Simulation summary

Crystal, System, Theory, Remark, Result
intermediate in the aqueous cleavage of the Si-O bond of Si(OH)3-OAl(OH)3⁻ (a cluster model of a silicate of Al) by F⁻, "3 further explicit waters, etchant at 1 mol/L, associative path; at this point: adduct", ωB97M-V/SMD//B3LYP-D4, continuum solvation is poor at so high a charge, Si-O Wiberg bond order (bond to the leaving group) 0.75; intrinsic atomic orbital (IAO) charge on the Si center 1.88 e; IAO partial charge of the leaving oxygen atom -1.08 e; new-bond Si–F Wiberg index 0.36
the third intermediate in the aqueous cleavage of the Si-O bond of Si(OH)2F-OSiH3 (a cluster model of SiO2) by acid hydrolysis with H3O⁺, "6 further explicit waters, etchant at 1 mol/L, associative path; at this point: adduct", ωB97M-V/SMD//B3LYP-D4, -, Si-O Wiberg bond order (bond to the leaving group) 0.34; intrinsic atomic orbital (IAO) charge on the Si center 1.93 e; IAO partial charge of the leaving oxygen atom -0.85 e
the intermediate in the aqueous cleavage of the Si-O bond of Si(C2H5)(OH)2-OSiH3 (a cluster model of a low-k film or a silane's monolayer) by water, "3 further explicit waters, in pure water, associative path; at this point: adduct", ωB97M-V/SMD//B3LYP-D4, -, Si-O Wiberg bond order (bond to the leaving group) 0.53; intrinsic atomic orbital (IAO) charge on the Si center 1.76 e; IAO partial charge of the leaving oxygen atom -1.04 e
third transition state in the aqueous cleavage of the Si-O bond of Si(OH)3-OAl(OH)2(H2O) (a cluster model of a silicate of Al) by H3PO4, "3 further explicit waters, etchant at 1 mol/L, associative path; at this point: Si-O breaks and 2 H transfers", ωB97M-V/SMD//B3LYP-D4, -, Si-O Wiberg bond order (bond to the leaving group) 0.34; intrinsic atomic orbital (IAO) charge on the Si center 1.89 e; IAO partial charge of the leaving oxygen atom -0.87 e
intermediate in the aqueous cleavage of the Si-O bond of Si(CH3)2(CH2OC(O)(C(CH3)(=CH2)))-OCH2CH3 by OH⁻, "3 further explicit waters, etchant at 1 mol/L, associative path; at this point: adduct", ωB97M-V/SMD//B3LYP-D4, -, Si-O Wiberg bond order (bond to the leaving group) 0.50; intrinsic atomic orbital (IAO) charge on the Si center 1.50 e; IAO partial charge of the leaving oxygen atom -0.74 e
first intermediate in the aqueous cleavage of the Si-O bond of Si(OH)3-OSi(OH)3 (a cluster model of SiO2) by water (helped by H3PO4), "3 further explicit waters, etchant at 1 mol/L, associative path; at this point: adduct", ωB97M-V/SMD//B3LYP-D4, -, Si-O Wiberg bond order (bond to the leaving group) 0.68; intrinsic atomic orbital (IAO) charge on the Si center 1.90 e; IAO partial charge of the leaving oxygen atom -1.02 e
first transition state in the aqueous cleavage of the Si-O bond of Si(C3H7)(OH)2-OSiH3 (a cluster model of a low-k film or a silane's monolayer) by HF2⁻, "3 further explicit waters, etchant at 1 mol/L, associative path; at this point: Si-F forms", ωB97M-V/SMD//B3LYP-D4, -, Si-O Wiberg bond order (bond to the leaving group) 0.63; intrinsic atomic orbital (IAO) charge on the Si center 1.78 e; IAO partial charge of the leaving oxygen atom -1.03 e; WBI of the forming Si–F bond 0.22
second transition state in the aqueous cleavage of the Si-O bond of Si(CH3)(OH)2-OSiH3 (a cluster model of a low-k organosilicate) by NH2OH (by its O), "3 further explicit waters, etchant at 1 mol/L, associative path; at this point: Si-O breaks", ωB97M-V/SMD//B3LYP-D4, -, Si-O Wiberg bond order (bond to the leaving group) 0.14; intrinsic atomic orbital (IAO) charge on the Si center 1.79 e; IAO partial charge of the leaving oxygen atom -1.03 e
first intermediate in the aqueous cleavage of the Si-O bond of Si(OSi(OH)3)F2-OSi(OH)3 (a cluster model of SiO2) by HF, "3 further explicit waters, etchant at 1 mol/L, associative path; at this point: adduct", ωB97M-V/SMD//B3LYP-D4, -, Si-O Wiberg bond order (bond to the leaving group) 0.66; intrinsic atomic orbital (IAO) charge on the Si center 2.01 e; IAO partial charge of the leaving oxygen atom -1.02 e
"second transition state in the aqueous cleavage of the Si-O bond of SiH-O at a corner of the cage Si4O6, whose other corners bear H (a cluster model of hydrogen silsesquioxane) by HF", "3 further explicit waters, etchant at 1 mol/L, associative path; at this point: Si-O breaks and 2 H transfers", ωB97M-V/SMD//B3LYP-D4, -, Si-O Wiberg bond order (bond to the leaving group) 0.44; intrinsic atomic orbital (IAO) charge on the Si center 1.65 e; IAO partial charge of the leaving oxygen atom -1.01 e
third intermediate in the aqueous cleavage of the Si-O bond of Si(OH)F2-OSi(OH)3 (a cluster model of SiO2) by water, "3 further explicit waters, in pure water, associative path; at this point: adduct", ωB97M-V/SMD//B3LYP-D4, -, Si-O Wiberg bond order (bond to the leaving group) 0.39; intrinsic atomic orbital (IAO) charge on the Si center 1.99 e; IAO partial charge of the leaving oxygen atom -0.86 e
TS3 structure on the aqueous-phase pathway for Si–O scission of SiF3-OSi(OSiH3)3 (a molecular model of SiO2) by the HF2⁻ anion, "3 further explicit waters, etchant at 1 mol/L, associative path; at this point: H transfer", ωB97M-V/SMD//B3LYP-D4, -, Si-O Wiberg bond order (bond to the leaving group) 0.42; intrinsic atomic orbital (IAO) charge on the Si center 2.00 e; IAO partial charge of the leaving oxygen atom -0.91 e
third transition state in the aqueous cleavage of the Si-O bond of Si(CH3)(OH)2-OSiH3 (a cluster model of a low-k organosilicate) by HF with H3PO4, "3 further explicit waters, etchant at 1 mol/L, its parts already together, associative path; at this point: Si-O breaks", ωB97M-V/SMD//B3LYP-D4, -, Si-O Wiberg bond order (bond to the leaving group) 0.17; intrinsic atomic orbital (IAO) charge on the Si center 1.86 e; IAO partial charge of the leaving oxygen atom -0.87 e
first intermediate in the aqueous cleavage of the Si-O bond of Si(OH)2-O in the ring Si(OH)2O(SiH2O)2 (a cluster model of strained SiO2) by water, "3 further explicit waters, in pure water, associative path; at this point: adduct", ωB97M-V/SMD//B3LYP-D4, -, Si-O Wiberg bond order (bond to the leaving group) 0.68; intrinsic atomic orbital (IAO) charge on the Si center 1.88 e; IAO partial charge of the leaving oxygen atom -1.02 e
"first transition state in the aqueous cleavage of the Si-O bond of SiF-O at a corner of the cube Si8O12, whose other corners bear H (a cluster model of SiO2) by H3PO4", "3 further explicit waters, etchant at 1 mol/L, associative path; at this point: Si-O forms", ωB97M-V/SMD//B3LYP-D4, -, Si-O Wiberg bond order (bond to the leaving group) 0.70; intrinsic atomic orbital (IAO) charge on the Si center 1.96 e; IAO partial charge of the leaving oxygen atom -1.00 e; WBI of the forming Si–O bond 0.26
first transition state in the aqueous cleavage of the Si-O bond of Si(OH)2F-OSiH3 (a cluster model of SiO2) by H2O2 (keeping its O-O bond), "3 further explicit waters, etchant at 1 mol/L, associative path; at this point: Si-O forms and H transfer", ωB97M-V/SMD//B3LYP-D4, -, Si-O Wiberg bond order (bond to the leaving group) 0.69; intrinsic atomic orbital (IAO) charge on the Si center 1.92 e; IAO partial charge of the leaving oxygen atom -1.02 e; WBI of the forming Si–O bond 0.36